Relaxed structures from a DFT study of the reaction IrF* → Ir* + F* on Ir(111) precovered with 23.3 B per nm²

They can include metastable forms and reference structures, such as a clean host or a free molecule. Learned potentials proposed many of the starting structures, and made any amorphous part.

A slab (B24Ir96), relaxed in rev-vdW-DF2 with the first 64 atoms held:
120
Lattice="10.9144 0 0 -5.4572 9.4522 0 0 0 30" pbc="T T F"
Ir 1.364 0.788 6
Ir 4.093 0.788 6
Ir 6.822 0.788 6
Ir 9.55 0.788 6
Ir 0 3.151 6
Ir 2.729 3.151 6
Ir 5.457 3.151 6
Ir 8.186 3.151 6
Ir -1.364 5.514 6
Ir 1.364 5.514 6
Ir 4.093 5.514 6
Ir 6.822 5.514 6
Ir -2.729 7.877 6
Ir 0 7.877 6
Ir 2.729 7.877 6
Ir 5.457 7.877 6
Ir 0 0 8.228
Ir 2.729 0 8.228
Ir 5.457 0 8.228
Ir 8.186 0 8.228
Ir -1.364 2.363 8.228
Ir 1.364 2.363 8.228
Ir 4.093 2.363 8.228
Ir 6.822 2.363 8.228
Ir -2.729 4.726 8.228
Ir 0 4.726 8.228
Ir 2.729 4.726 8.228
Ir 5.457 4.726 8.228
Ir -4.093 7.089 8.228
Ir -1.364 7.089 8.228
Ir 1.364 7.089 8.228
Ir 4.093 7.089 8.228
Ir 0 1.575 10.456
Ir 2.729 1.575 10.456
Ir 5.457 1.575 10.456
Ir 8.186 1.575 10.456
Ir -1.364 3.938 10.456
Ir 1.364 3.938 10.456
Ir 4.093 3.938 10.456
Ir 6.822 3.938 10.456
Ir -2.729 6.301 10.456
Ir 0 6.301 10.456
Ir 2.729 6.301 10.456
Ir 5.457 6.301 10.456
Ir -4.093 8.665 10.456
Ir -1.364 8.665 10.456
Ir 1.364 8.665 10.456
Ir 4.093 8.665 10.456
Ir 1.364 0.788 12.684
Ir 4.093 0.788 12.684
Ir 6.822 0.788 12.684
Ir 9.55 0.788 12.684
Ir 0 3.151 12.684
Ir 2.729 3.151 12.684
Ir 5.457 3.151 12.684
Ir 8.186 3.151 12.684
Ir -1.364 5.514 12.684
Ir 1.364 5.514 12.684
Ir 4.093 5.514 12.684
Ir 6.822 5.514 12.684
Ir -2.729 7.877 12.684
Ir 0 7.877 12.684
Ir 2.729 7.877 12.684
Ir 5.457 7.877 12.684
Ir 1.377 2.367 14.876
Ir 4.104 2.356 14.857
Ir 6.829 2.376 14.935
Ir 9.535 2.356 14.878
Ir 0.003 4.731 14.893
Ir 2.727 4.736 14.857
Ir 5.469 4.745 14.873
Ir 8.171 4.716 14.88
Ir -4.085 7.083 14.899
Ir 1.347 7.084 14.944
Ir 4.103 7.099 14.926
Ir 0.005 9.444 14.931
Ir 2.71 9.449 14.901
Ir 5.455 9.442 14.859
Ir -2.704 9.45 14.902
Ir -1.347 7.094 14.955
Ir 0.005 1.583 17.022
Ir 4.093 3.954 16.996
Ir -1.306 3.851 17.119
Ir -2.687 6.325 17.092
Ir -4.086 8.725 17.129
Ir 8.177 1.537 17.163
Ir 2.734 1.609 17.157
Ir 1.411 3.88 17.21
Ir 2.762 6.26 17.206
Ir 1.289 8.641 17.246
Ir 5.458 1.537 17.256
Ir 4.09 8.611 17.254
Ir 6.874 3.922 17.382
Ir 5.521 6.355 17.353
Ir -1.431 8.668 17.523
Ir 0.007 6.242 17.565
B -2.537 4.763 18.526
B 5.325 4.798 18.634
B 5.428 3.134 18.7
B 9.445 0.876 18.771
B 0.047 3.199 18.84
B 2.649 9.277 18.778
B 1.507 0.755 18.941
B 4.062 2.11 18.892
B 2.621 4.744 18.862
B 5.499 9.26 18.861
B -0.86 4.752 19.029
B -4.395 7.702 19.023
B 4.784 0.512 19.129
B 3.115 0.631 19.062
B 0.867 4.829 19.063
B -1.698 6.258 19.07
B 1.716 6.36 19.066
B 3.244 7.445 19.063
B -2.755 7.48 19.085
B 4.87 7.484 19.118
B 0.005 1.532 19.27
B 4.014 3.861 19.27
B 0.561 8.994 19.361
B 1.78 8.027 19.596
